First-principles data

K$_{3}$TaS$_{4}$ (#215)
functional: r2SCAN
remark: without LO-TO splitting
top optical phonon: 433 cm⁻¹

Ca$_{3}$In$_{2}$O$_{6}$ (#139)
functional: r2SCAN
hole mass (harmonic mean over directions): 0.903 m_e

SrAg2Te2 (P-3m1)
functional: PBEsol
calculated band gap: 0.81 eV

Rb3OI (Pm-3m)
functional: SevenNet-0 (machine-learned potential)
energy of formation: -1.24 eV per atom

TiNbSi$_{4}$C$_{6}$ (#25)
functional: r2SCAN
density: 3.938 g/cm³
mean distance to the nearest neighbour: 1.931 Å
lattice constant a: 3.155 Å
lattice constant b: 3.163 Å
lattice constant c: 13.74 Å
mean distance from the Nb site to its 4 nearest neighbours: 2.055 Å

K$_{2}$NaLiSSe (#25), -1% biaxial strain in the (100) plane
functional: r2SCAN
calculated smallest direct gap: 3.148 eV

SiC (#44)
functional: PBEsol
lowest optical phonon at the zone centre (negative if imaginary): 303.0 cm⁻¹

LiInTe2 (P-3m1), -1.5% uniaxial strain along [11-20]
functional: r2SCAN+rVV10
calculated smallest direct gap: 1.162 eV
experiment: unstrained LiInTe2 (chalcopyrite, I-42d): band gap = 1.46 eV